Simulation summary

According to RPBE//rev-vdW-DF2, the reaction CH2CCH* + O* → CH2CC* + OH* on Mo(111) has an activation energy relative to the separately adsorbed reactants of 1.20 eV.

According to optB88-vdW//rev-vdW-DF2, the reaction Ru(Me-amd)2(CO)2* + H* → Ru(Me-amd)(CO)2* + HMe-amd* on Ru(0001) precovered with 5.0 H per nm² (1.59 nm² cell, HMe-amd: N,N'-dimethylacetamidine, Me-amd: N,N'-dimethylacetamidinate) (remark: the same calculation in rev-vdW-DF2 missed its lab check on clean surfaces' barriers; the saddle has no imaginary mode on a rigid slab; the search may have missed a lower arrangement of the layer; the barrier may be too low, as DFT didn't follow the whole path; DFT didn't follow the whole path) has an activation energy relative to the separately adsorbed reactants of 0.68 eV.